First-principles data

SiH2I2 on the hydroxylated (0001) surface of hexagonal La2O3 carrying 10.0 OH groups per nm² (molecular adsorption, coverage 0.83 nm⁻²) was studied in r²SCAN+rVV10 (remark: partly dissociated, with a bond stretched by over 18%; distant slab atoms move, so it may depend on the cell's size; one of several forms of this termination; the surface is metastable, as it has a lower form; at best metastable, as a reacted form is lower in r2SCAN+rVV10; a bond of the surface opens), where its q_ads (Bader, net) equals 0.05 e and its vacuum level shift ΔE_vac due to adsorption equals 1.66 eV.
An O atom (bonded to 2 In and 2 Ga at 1.88 to 2.63 Å) in am-InGaZnO4 (quenched, defect-free, sample ID 7) was studied in LAK on r²SCAN geometries (remark: such values missed their lab check; a learned potential made the glass), where its ¹⁷O quadrupole coupling constant (C_Q) equals -2.82 MHz.
Within r²SCAN-D4//ωB97X-D3(BJ), the ionizing electron–(SiF3)2O collision producing SiF3O + SiF3⁺ + 2e in the gas phase (parent molecule: hexafluorodisiloxane) (remark: not checked against measurements) is found to have a 0 K thermochemical limit for the reaction of 15.41 eV.
Within rev-vdW-DF2, the band of the antisymmetric Ge-H stretch of GeH3 bonded to Ge (4 modes per cell) at the reacting site after the step Ge2H6(g) → GeH3* + GeH3* (at the two atoms of one dimer (bare Ge and bare Ge)) on (001) face of silicon (2×1 structure, rest of the surface covered with H) (simulation cell of 2.4 nm²) (remark: not checked against measurements; the product may have lower forms) is found to have an out-of-plane IR intensity per cell of 22 km/mol.
the Σ9 (111)/(-1-15)[1-10] asymmetric tilt grain boundary in bcc W was studied in PBEsol + Landauer transport (remark: the same calculation in r2SCAN missed its lab check), where its resistance–area product (RA) equals 1.65 fΩ m², its mean electron reflectivity seen from the (111) grain equals 60.2 %, its mean electron reflectivity seen from the (-1-15) grain equals 61.4 % and its Landauer conductance per unit area equals 0.3694 ×10¹⁵ S/m².
Within non-spin-polarized r²SCAN+rVV10//rev-vdW-DF2, the reaction SiH2Br* → SiH2* + Br* on tetragonal MoSi2(112) (remark: the same calculation in rev-vdW-DF2 missed its lab check; these minima needn't be the lowest) is found to have an E_TS − E_min, with min the local minimum just before the transition state of 0.512 eV and an activation energy for the back reaction from the local minimum just after the saddle point of 0.864 eV.
the formation of [SiF3(OH)2]⁻ from aqueous [SiF3(OH)(H2O)2] with release of H2O and H⁺ was studied in PBE0-D3(BJ)/SMD//B3LYP-D4 with 12 explicit outer waters (remark: the same calculation in ωB97M-V/SMD missed its lab check; the method's mean absolute error on like measurements is 2.2 log units), where its pK_a at 25 °C equals -0.8.
Rh adatom on free-standing 1L 1H-MoSe2 with one top-face Se atom exchanged for O was studied in rev-vdW-DF2 on r²SCAN+rVV10 geometries (remark: not checked against measurements), where its ΔE‡ for downward passage through the sheet, relative to the landing site on the upper face equals 1.57 eV and its through-sheet diffusion barrier from below, starting at the landing site equals 1.82 eV.
Within LAK on r²SCAN+rVV10 geometries, 2H-MoSe2 (P63/mmc) with Nb on 4.17% of the Mo sites (6.7×10²⁰ cm⁻³) (bulk layered crystal, periodic array of neutral dopants, at the undoped r2SCAN+rVV10 lattice, no spin-orbit coupling) (remark: not checked against measurements) is found to have a Fermi level depth below the valence band maximum (undoped host, rigid-band approximation, same hole concentration) of 0.292 eV and a rigid-band density of states at the Fermi level of the undoped host at the same hole concentration of 3.9e+21 per eV per cm³.
Within DFT (r2SCAN), a Zn atom (bonded to 3 O at 1.86 to 2.01 Å) in amorphous In-Ga-Zn oxide (In:Ga:Zn = 1:3:6) (defect-free, quenched sample 1) (remark: such values missed their lab check; a learned potential made the glass) is found to have a ⁶⁷Zn NQCC (C_Q) of 45.1 MHz and an asymmetry η_Q of the quadrupole coupling tensor of 0.59.
the gas-phase reaction TeH(hmds) → Te + SiMe3(NHSiMe3) (hmds: bis(trimethylsilyl)amido) was studied in ωB97M-V//PBE0-D3(BJ) (remark: not checked against measurements; spin-orbit coupling is treated only roughly), where its molar enthalpy of reaction, Δ_rH_m, at 298 K equals 41.3 kJ mol⁻¹, its Gibbs free energy of reaction at 298 K and 1 bar equals 2 kJ mol⁻¹, its Gibbs free energy of reaction at 500 K and 1 bar equals -26 kJ mol⁻¹ and its Gibbs free energy of reaction at 700 K and 1 bar equals -53 kJ mol⁻¹.
a 4-atom Ti cluster on TiN(111) terminated by a complete O layer at the positions of the next N layer (lowest-energy isomer identified, without surface reaction) was studied in r²SCAN+rVV10 (remark: this method missed its lab check; rests on an intact structure that is metastable against reacting with the surface; its magnetic state differs between methods; an idealized termination), where its energy per atom to break the cluster up completely into isolated adatoms on the surface equals -0.70 eV, its detachment energy of one atom to an isolated adatom equals -0.99 eV, its formation energy per atom relative to the bulk metal equals 0.33 eV, its per-atom atomisation energy of the adsorbed cluster into gas-phase atoms, leaving the clean slab equals 4.55 eV and its fragmentation energy into adsorbed clusters of 2 and 2 atoms equals -0.90 eV.